First-principles data

| Formula | Symmetry | Functional | Bulk modulus [GPa] |
|---|---|---|---|
| Mg$_{8}$V$_{5}$O$_{16}$ | C2/m, No. 12 | r²SCAN+U | 154 |